Q: What does r2SCAN give for the (Vac_La–N_O) defect complex in hexagonal La2O3 (charge state +2, at the O site coordinated by 4 La at 2.37–2.45 Å) (remark: such values missed their lab check, which had only other elements)?
A: The defect-induced change in the 3d binding energy of one lanthanum atom 3.2 Å from the center of the defect (initial-state model, relative to the perfect crystal) is 0.24 eV, the defect-induced change in the 3d binding energy of one lanthanum atom 3.4 Å from the center of the defect (initial-state model, relative to the perfect crystal) is 0.22 eV, the defect-induced change in the 3d binding energy of one lanthanum atom 3.5 Å from the center of the defect (initial-state model, relative to the perfect crystal) is 0.16 eV, the defect-induced change in the 3d binding energy of one lanthanum atom 3.9 Å from the center of the defect (initial-state model, relative to the perfect crystal) is 0.20 eV, the defect-induced change in the 3d binding energy of one lanthanum atom 4.0 Å from the center of the defect (initial-state model, relative to the perfect crystal) is 0.28 eV and the defect-induced change in the 3d binding energy of one lanthanum atom 4.5 Å from the center of the defect (initial-state model, relative to the perfect crystal) is 0.35 eV.